Simulation summary

With spin-polarised G0W0@HSE06, we obtain for Bi$_2$NiO$_6$ (space group No. 136) (start: HSE06) a margin from the conduction edge up to the lowest empty d level by G0W0 from HSE06 of 4.81 eV.
Calculations on MgCoF$_6$ (space group No. 148) (start: HSE06) with spin-polarised G0W0@HSE06 yield a margin from the conduction edge up to the lowest empty d level by G0W0 from HSE06 of 0.00 eV.